compound	space group	system	functional	remark	result
Cu2CdSn	P-6m2	(11-20) surface, 4.2 Å film	PBEsol	-	DOS within ~0.2 eV of E_F 0.680 states/eV per atom
TiTaRu₄Al₂	R-3m, rhombohedral	(11-20) facet, 6.4 Å thick layer	PBEsol	-	DOS within ~0.2 eV of E_F 0.656 states/eV per atom
NiCu	P-6m2	(11-20) surface, 4.9 Å film	PBE	doubtful	DOS within ~0.2 eV of E_F 1.468 states/eV per atom
Pt3In5Ga	I-4m2	(100) surface, 4.5 Å film	PBE	-	DOS within ~0.2 eV of E_F 0.607 states/eV per atom
NiTi	-	(010)-oriented film, ~10 Å thick, outermost Ni replaced by Pt	LDA	-	DOS within ~0.2 eV of E_F 1.170 states/eV per atom
Sc₂BC₂	-	(110)-oriented film, ~9 Å thick, outermost Sc replaced by Ga	PBE	-	DOS within ~0.2 eV of E_F 0.335 states/eV per atom
HfPdAl	F-43m, cubic	-	AM05	-	DOS within ~0.2 eV of E_F 1.751 states/eV per atom; mean magnitude of the group velocity on the Fermi surface 1.567 10⁵ m/s
HfZr₂CN₂	Imm2, orthorhombic	(010) facet, 6.9 Å thick layer	PBE	-	DOS within ~0.2 eV of E_F 0.302 states/eV per atom